Calculated properties

Compound & Symmetry & System & Functional & Result \\
\hline
ordered SrMg0.5Zn0.5Cu & Ibam & - & DFT-r2SCAN & states at the Fermi level 0.56 per eV per atom \\
Ba4Al3Ge (barium aluminum germanide) & Pmm2 & - & DFT-r2SCAN & mean Bader basin volume (Ba) 34.1 Å³; mean Bader basin volume (Al) 38.7 Å³; mean Bader basin volume (Ge) 43.1 Å³ \\
Li3CaZn8 & P3m1 & - & DFT-r2SCAN & plasma frequency 4.16 eV; rms Fermi velocity 5.80 ×10⁵ m/s; resistivity times mean free path 18.9 ×10⁻¹⁶ Ω m²; lowest plasma frequency 4.09 eV; highest plasma frequency 4.31 eV; resistivity times mean free path along best axis 17.8 ×10⁻¹⁶ Ω m² \\
NiAlON & P4/nmm & - & DFT-r2SCAN & shear modulus 65.6 GPa; Young's modulus 176 GPa; Poisson ratio 0.34; density 4.72 g/cm³; hydrostatic bulk modulus 165 GPa; universal anisotropy index 2.5 \\
CaLaGa3OS6 & P21 & - & DFT-r2SCAN & hole mass (along b) 1.6 m_e; hole mass (at 7° from c) 2.0 m_e; hole mass (at 7° from the normal to the bc plane) 2.5 m_e \\
Fr5Pt3N3 (francium platinum nitride) & P-62m & - & r2SCAN+rVV10 & absorption of a small sphere in water (400 to 700 nm) 27 μm²/μm³; absorption of a small sphere in water (700 to 1350 nm) 2.7 μm²/μm³ \\
Ca2AlSn2 & C2/m & 119Sn Mössbauer spectrum & DFT-r2SCAN & mean isomer shift against CaSnO3 or SnO2 1.98 mm/s \\
Ta3Rh2Pt3 intermetallic & Immm & - & DFT-r2SCAN & resistivity times mean free path along worst axis 22.7 ×10⁻¹⁶ Ω m² \\
ordered In0.2Ga0.8 & Fmmm & - & DFT-r2SCAN & absorption of a small sphere in water (400 to 700 nm) 2.4 μm²/μm³; absorption of a small sphere in water (700 to 1350 nm) 0.79 μm²/μm³ \\
K3Mn2InCl9 (potassium manganese indium chloride) & P-3m1 & - & DFT-HSE06 & theoretical least direct gap 0.79 eV \\
CH7N9 & P21/c & - & r2SCAN + spin-orbit coupling & valence spin splitting 0.00 meV; valence spin splitting coefficient α 0.00 eV Å; conduction spin splitting 0.00 meV; conduction spin splitting coefficient α 0.00 eV Å \\
NaAg2CuCl6 (sodium silver copper chloride) & P1 & - & r2SCAN+U & energy of formation -0.90 eV per atom \\
BaGa2O4 (barium gallium oxide) & Cc & - & DFT-r2SCAN & electron density of states mass 0.39 m_e; effective density of conduction states at 300 K 6.2e+18 per cm³; distance to the next conduction band 2.30 eV; hole mass 7.0 m_e; hole density of states mass 10 m_e; effective density of valence states at 300 K 8.1e+20 per cm³ \\
La3Pt8Ge3 (lanthanum platinum germanide) & C2/m & - & DFT-r2SCAN & resistivity times mean free path along worst axis 33.1 ×10⁻¹⁶ Ω m² \\
Ca2HfIr4Ge3 & P-4m2 & - & DFT-r2SCAN & electrons per atom (filled shells, Ge 4p) 3.0; band centre from the Fermi level (filled shells, Ge 4p) -4.09 eV \\
RbCaCeCl6 (rubidium calcium cerium chloride) & P-31c & - & r2SCAN+U shifted to the HSE06 gap & refractive index at long wavelengths 1.53; electronic permittivity 2.36; refractive index at 589 nm 1.55; birefringence at long wavelengths 0.017; birefringence at 589 nm 0.018; Abbe number 61 \\